First-principles data

Crystal, Symmetry, Case, Functional, Remark, Result
BaPdNiGa, R3m, -, PBEsol+DMFT, -, largest lasting moment of a d shell in the paramagnet 0.067 μB; largest instantaneous moment of a d shell 0.957 μB; mass enhancement of the quasiparticles 1.190
MnZnF4, Pnc2, -, PBEsol+DMFT, not the ground state, largest lasting moment of a d shell in the paramagnet 4.922 μB; largest instantaneous moment of a d shell 4.929 μB
NiPtFe2, "I4/mmm, #139", "aluminum atom occupying an iron lattice site (AlFe), sublattice concentration 1/16", PBEsol+DMFT, -, largest lasting moment of a d shell in the paramagnet 2.405 μB; largest instantaneous moment of a d shell 2.696 μB
Co5Mn, "P4/mmm, #123", "(110) facet, 3.4 Å slab", PBEsol+DMFT, -, largest lasting moment of a d shell in the paramagnet 3.753 μB; largest instantaneous moment of a d shell 3.866 μB
Ti2Si5C7, R3m, "P substituting for Si (site 2 of 5), 20% P", PBEsol+DMFT, -, largest lasting moment of a d shell in the paramagnet 0.210 μB; largest instantaneous moment of a d shell 1.449 μB
WCr2, Fd-3m, "Ti substituting for Cr, 1 in 16", PBEsol+DMFT, -, largest lasting moment of a d shell in the paramagnet 0.266 μB; largest instantaneous moment of a d shell 1.949 μB
GaRuMnTa, "F-43m, #216", -, PBEsol+DMFT, -, largest lasting moment of a d shell in the paramagnet 1.036 μB; largest instantaneous moment of a d shell 2.122 μB; mass enhancement of the quasiparticles 1.786
TiSi3C4, Amm2, "neutral Si vacancy (site 1 of 2), 64-atom cell", PBEsol+DMFT, -, largest lasting moment of a d shell in the paramagnet 0.227 μB; largest instantaneous moment of a d shell 1.477 μB
PdAsO4, "I4_1md, #109", "tin atom occupying an arsenic lattice site (SnAs), sublattice concentration 1/6", PBEsol+DMFT, -, largest lasting moment of a d shell in the paramagnet 0.587 μB; largest instantaneous moment of a d shell 1.237 μB
Al9CoMo2, "P1, #1", -, PBEsol+DMFT, -, largest lasting moment of a d shell in the paramagnet 0.354 μB; largest instantaneous moment of a d shell 1.765 μB
Co4Nb2V5Hf, "I4/mmm, #139", -, PBEsol+DMFT, -, largest lasting moment of a d shell in the paramagnet 1.400 μB; largest instantaneous moment of a d shell 2.283 μB; mass enhancement of the quasiparticles 1.887
TiZrSi, "I4/mmm, #139", "(001) facet, 7.3 Å slab", PBEsol+DMFT, -, largest lasting moment of a d shell in the paramagnet 0.286 μB; largest instantaneous moment of a d shell 1.643 μB; mass enhancement of the quasiparticles 1.174
CuPd5As, "P4/mmm, #123", "silicon atom occupying an arsenic lattice site (SiAs), sublattice concentration 1/4", PBEsol+DMFT, -, largest lasting moment of a d shell in the paramagnet 0.014 μB; largest instantaneous moment of a d shell 0.693 μB
anti-ThCr2Si2-type BiLa2O2, -, "niobium atom occupying a lanthanum lattice site (NbLa), x_Nb = 10%", PBEsol+DMFT, -, largest lasting moment of a d shell in the paramagnet 0.303 μB; largest instantaneous moment of a d shell 1.494 μB
CuSrTeO6, "P312, #149", "neutral oxygen interstitial (O_i), periodic cell with 27 atoms", PBEsol+DMFT, -, largest lasting moment of a d shell in the paramagnet 0.825 μB; largest instantaneous moment of a d shell 1.089 μB
Ni2In3Sb, Fmm2, -, PBEsol+DMFT, -, largest lasting moment of a d shell in the paramagnet 0.061 μB; largest instantaneous moment of a d shell 0.967 μB; mass enhancement of the quasiparticles 1.182
Cu8Co, "I4/mmm, #139", -, PBEsol+DMFT, -, largest lasting moment of a d shell in the paramagnet 1.245 μB; largest instantaneous moment of a d shell 1.676 μB; mass enhancement of the quasiparticles 3.102
Fe2PrSi2, "I4/mmm, #139", -, PBEsol+DMFT, -, largest lasting moment of a d shell in the paramagnet 0.300 μB; largest instantaneous moment of a d shell 1.713 μB; mass enhancement of the quasiparticles 1.358
half-Heusler PtTiGe, -, "rhenium atom occupying a platinum lattice site (RePt), sublattice concentration 1/8", PBEsol+DMFT, -, largest lasting moment of a d shell in the paramagnet 0.272 μB; largest instantaneous moment of a d shell 1.578 μB
Rh4Fe, "I4/mmm, #139", -, PBEsol+DMFT, not the ground state, largest lasting moment of a d shell in the paramagnet 2.391 μB; largest instantaneous moment of a d shell 2.731 μB
L10 PtCo, -, "manganese atom occupying a cobalt lattice site (MnCo), x_Mn = 12.5%", PBEsol+DMFT, -, largest lasting moment of a d shell in the paramagnet 3.602 μB; largest instantaneous moment of a d shell 3.766 μB
Co6Ti5Sc, "Immm, #71", "(001) facet, 6.3 Å slab", PBEsol+DMFT, -, largest lasting moment of a d shell in the paramagnet 0.285 μB; largest instantaneous moment of a d shell 1.667 μB; mass enhancement of the quasiparticles 1.378
Ni3Rh2, "R-3m, #166", "(0001) facet, 10.3 Å slab", PBEsol+DMFT, -, largest lasting moment of a d shell in the paramagnet 0.481 μB; largest instantaneous moment of a d shell 1.279 μB; mass enhancement of the quasiparticles 2.051
MnInCu2Se4, "I-42m, #121", "magnesium atom occupying an indium lattice site (MgIn), sublattice concentration 1/4", PBEsol+DMFT, -, largest lasting moment of a d shell in the paramagnet 4.166 μB; largest instantaneous moment of a d shell 4.253 μB